Calculated properties

formula	symmetry	case	functional	remark	result
In	-	thin film exposing the (001) face, about 12 Å thick	PBEsol	-	electron work function 3.85 eV
GeBiSbTe₄	-	neutral Te vacancy (next to 3 Ge) in a sheet, 28-atom cell	PBE	doubtful	ionization energy 4.60 eV
Co2Pd	-	(110) film, about 7 Å thick ({100} on the underlying cubic axes), with Ag for the outermost Pd	PBE	-	theoretical band gap 0.00 eV
ZrRuP	P31m	neutral Ru antisite on the P site (next to 6 Ru and 3 Zr), 27-atom cell	r2SCAN	-	D(E) averaged from about 0.4 eV below to about 0.4 eV above EF 0.459 states/eV per atom
Co3Se4	C2/m	(001) surface, 16.1 Å film	PBE	-	average nearest-neighbor distance 2.333 Å; slab thickness between the outermost nuclei 15.42 Å; minimum nearest-neighbour distance 2.237 Å
TiRuNiAl	P4mm	Sc on the Ti site, 12.5% Sc	PBEsol	-	D(E) averaged from about 0.4 eV below to about 0.4 eV above EF 0.418 states/eV per atom
LiFeN	P6₃mc	(11-20) surface plane, 8.8 Å film	PW91	doubtful: it includes the strain energy of another functional's geometry	surface energy 1.76 J/m^2
GeSb2Se2Te2	R3m	sheet, 1 layer	LDA+SOC	-	theoretical band gap 0.00 eV